Sr2AgIn3(001) [Cm] by r²SCAN => surface energy 0.6 J/m2
CeRh2Au(210) [Fm-3m] by r²SCAN => surface energy 1.0 J/m2